DFT results

The etch step (*Si)2(*SiH)Si(OCH3) + HCl(g) → (*Si)2SiCl(OCH3) + *SiH2 (HCl breaking the Si-Si dimer bond) on dimerized Si(100)-(2×1) with one terminal Si-H bond per dimer atom (cell area 1.18 nm²) was studied in r²SCAN+rVV10 (remark: its k-points omit Γ, so the gap may be too wide), where its highest occupied level of the slab (before the step, relative to vacuum) equals -5.19 eV and its lowest unoccupied level of the slab (before the step, relative to vacuum) equals -3.55 eV.
The reaction O-H* + La(iPrCp)3 → O-La(iPrCp)2* + iPrCpH (first ligand exchange) on α-cristobalite SiO₂(101) surface with 4.9 single silanol groups/nm² (cell area 1.63 nm²) was studied in r²SCAN+rVV10, where its highest occupied level of the slab (before the step, relative to vacuum) equals -8.31 eV, its lowest unoccupied level of the slab (before the step, relative to vacuum) equals -1.60 eV, its highest occupied level of the slab (after the step, with any gaseous product gone, relative to vacuum) equals -5.41 eV and its lowest unoccupied level of the slab (after the step, with any gaseous product gone, relative to vacuum) equals -1.74 eV.
The etch step (*Ge)2GeF2 + H2O(g) → (*Ge)GeF2(OH) + *GeH (H2O breaking the Ge-Ge back bond; once the site has reacted with 1 F2) on dimerized Ge(100)-(2×1) with one terminal Ge-F bond per dimer atom (cell area 1.28 nm²) was studied in r²SCAN+rVV10 (remark: its k-points omit Γ, so the gap may be too wide), where its highest occupied level of the slab (before the step, relative to vacuum) equals -7.32 eV and its lowest unoccupied level of the slab (before the step, relative to vacuum) equals -5.97 eV.
Within HSE06-D3(BJ)//r²SCAN+rVV10, FeF3(01-12) at its fivefold site (1.33 nm² cell) is found to have a highest occupied level of the slab (relative to vacuum) of -10.86 eV and a lowest unoccupied level of the slab (relative to vacuum) of -6.45 eV.
The reaction O-H* + NbF5 → O-NbF4* + HF (first ligand exchange) on hydroxylated α-Al₂O₃(0001) (15.3 bridging OH nm⁻²) (cell area 1.37 nm²) was studied in r²SCAN+rVV10, where its highest occupied level of the slab (before the step, relative to vacuum) equals -5.57 eV, its lowest unoccupied level of the slab (before the step, relative to vacuum) equals -0.59 eV and its change in the cell's outward dipole (at the transition state, from the surface before the step) equals -1.19 e Å.
Within r²SCAN+rVV10, the etch step H2O2(g) → H2O (near the surface, with no covalent bond to it) + O (on the site's neighbour Si and a further Ge), with the surface's Si-Ge parted (the first reaction of H2O2 near the Si-Si back bond of (*Ge)(*GeH)(*Si)SiH) on Si₀.₅Ge₀.₅(100)(2×1) with two H per dimer (one on each atom) (near the site: one Si that starts bonded to Si at 2.36, Si at 2.36, Si at 2.39 and Ge at 2.41 Å, 1.22 nm² cell) (remark: its k-points omit Γ, so the gap may be too wide; one random arrangement of the alloy) is found to have a highest occupied level of the slab (before the step, relative to vacuum) of -5.06 eV and a lowest unoccupied level of the slab (before the step, relative to vacuum) of -3.37 eV.
Within r²SCAN+rVV10, the reaction TiCl4 → TiCl3* + Cl* (dissociative adsorption) on bare GaN(10-10) (0.99 nm² cell) is found to have a highest occupied level of the slab (before the step, relative to vacuum) of -5.87 eV and a lowest unoccupied level of the slab (before the step, relative to vacuum) of -3.96 eV.
The reaction N-H* + In(NMe2)3 → N-In(NMe2)2* + HNMe2 (first ligand exchange) on β-Si3N4(0001) with 6.0 NH2 and 6.0 NH per nm² (1.50 nm² cell) was studied in r²SCAN+rVV10, where its highest occupied level of the slab (after the step, with any gaseous product gone, relative to vacuum) equals -4.25 eV, its lowest unoccupied level of the slab (after the step, with any gaseous product gone, relative to vacuum) equals -0.95 eV and its change in the cell's outward dipole (after the step, with any gaseous product gone, from the surface before the step) equals -0.35 e Å.
The etch step (*O)Si(OH)3 + H2O(g) → *OH + Si(OH)4(g) (H2O breaking the last Si-O back bond, with a neighbouring group of the surface as the proton's relay; once the site has reacted with 2 H2O) on amorphous Si2N2O with 1.7 NH2, 3.4 OH and 3.4 NH per nm² (at the Si that starts bonded to O at 1.62, O at 1.63, O at 1.63 and O at 1.68 Å, whose 1.68 Å bond breaks, 1.18 nm² cell) was studied in r²SCAN+rVV10 (remark: one patch of a glass that a learned potential made; one site of one small amorphous model; the surface is metastable, as it has a lower form), where its highest occupied level of the slab (before the step, relative to vacuum) equals -5.47 eV and its lowest unoccupied level of the slab (before the step, relative to vacuum) equals -1.11 eV.
Within r²SCAN+rVV10, the etch step CH3Cl(g) → CH3 (on 1 As) + Cl (on 1 In) (CH3Cl breaking its C-Cl bond) on bare In0.5Ga0.5As(110) (1.46 nm² cell) (remark: its k-points omit Γ, so the gap may be too wide; the alloy is an ordered stand-in) is found to have a highest occupied level of the slab (before the step, relative to vacuum) of -5.39 eV and a lowest unoccupied level of the slab (before the step, relative to vacuum) of -3.75 eV.
Within r²SCAN+rVV10, the reaction O-H* + O-BCl2* → (O)2BCl* + HCl (later ligand exchange; following O-H* + BCl3 → O-BCl2* + HCl; the grafted B is bonded to two O of the surface) on hydroxylated m-HfO₂(001) with 7.6 bridging OH per nm² (cell area 1.06 nm²) is found to have a highest occupied level of the slab (after the step, with any gaseous product gone, relative to vacuum) of -7.13 eV, a lowest unoccupied level of the slab (after the step, with any gaseous product gone, relative to vacuum) of -2.44 eV and a change in the cell's outward dipole (after the step, with any gaseous product gone, from the surface before the step) of 0.35 e Å.
The reaction AsH3(g) + Cl* → AsH2* + HCl(g) (exchange with a surface group; the molecule's H atom bonds to the surface group's Cl atom, and the rest of the molecule stays on the surface) at a surface Ga atom on otherwise clean GaP(110) (a neighbouring P bears H, 1.25 nm² cell) was studied in r²SCAN+rVV10 (remark: its k-points omit Γ, so the gap may be too wide), where its highest occupied level of the slab (before the step, relative to vacuum) equals -6.01 eV, its lowest unoccupied level of the slab (before the step, relative to vacuum) equals -4.10 eV and its highest occupied level of the slab (after the step, with any gaseous product gone, relative to vacuum) equals -5.73 eV.
The etch step Cl2(g) → Cl (on 1 O and 2 Zr) + Cl (on 1 Zr) (Cl2 breaking its Cl-Cl bond) on monoclinic ZrO₂ (001) surface without adsorbates (cell area 1.07 nm²) was studied in r²SCAN+rVV10 (remark: the surface is metastable, as it has a lower form), where its highest occupied level of the slab (before the step, relative to vacuum) equals -7.34 eV and its lowest unoccupied level of the slab (before the step, relative to vacuum) equals -3.37 eV.
The reaction NH3 → NH2* + H* (dissociative adsorption) on bare (101) surface of anatase TiO₂ (cell area 1.16 nm²) was studied in r²SCAN+rVV10, where its highest occupied level of the slab (before the step, relative to vacuum) equals -7.86 eV, its lowest unoccupied level of the slab (before the step, relative to vacuum) equals -4.97 eV and its change in the cell's outward dipole (at the transition state, from the surface before the step) equals 0.27 e Å.
Within r²SCAN+rVV10, the etch step (*C)3Si• + COF2(g) → (*C)3SiF + COF(g) (the dangling bond taking F from COF2) on 4H-SiC(0001) slab whose top-layer Si atoms are each capped with a single H (cell area 0.98 nm²) (remark: on the hexagonally stacked one of this polytype's two terraces) is found to have a highest occupied level of the slab (before the step, relative to vacuum) of -5.37 eV, a lowest unoccupied level of the slab (before the step, relative to vacuum) of -3.63 eV and a change in the cell's outward dipole (at the transition state, from the surface before the step) of -0.24 e Å.
Within r²SCAN+rVV10, the reaction PH2* → PH* + H* (decomposition of an adsorbed fragment; the group's H moves to a surface Al atom that is two bonds from its site, and its P atom bonds to a surface As atom that is three or more bonds from its site) at two bonded surface atoms (Al-PH2 and As-H) on otherwise clean AlAs(110) (1.36 nm² cell) (remark: its k-points omit Γ, so the gap may be too wide) is found to have a highest occupied level of the slab (before the step, relative to vacuum) of -5.87 eV and a lowest unoccupied level of the slab (before the step, relative to vacuum) of -3.97 eV.